First-principles data

amorphous In-Ga oxide (In:Ga = 1:2), Ga atom (bonded to 5 O; 3.54 Å from the defect) at an O vacancy (charge +2; the missing O was bonded to 1 In and 2 Ga; nearest metals In at 1.9 Å, Ga at 2.0 Å, Ga at 2.1 Å, In at 3.3 Å and In at 3.4 Å) by HSE06 on r2SCAN geometries (remark: such values missed their lab check; a learned potential made the glass; includes a lasting rearrangement of the glass; the sign means little, as η is near 1) → quadrupole coupling C_Q of ⁷¹Ga -28.1 MHz
low-density amorphous InGaZnO₄ (4.75 g/cm³), Ga atom (bonded to 4 O at 1.82 to 1.88 Å) (the highest in coupling of 3 such), quenched sample no. 2, free of defects by r2SCAN with semicore states (remark: such values missed their lab check; a learned potential made the glass) → quadrupole coupling C_Q of ⁷¹Ga 14.1 MHz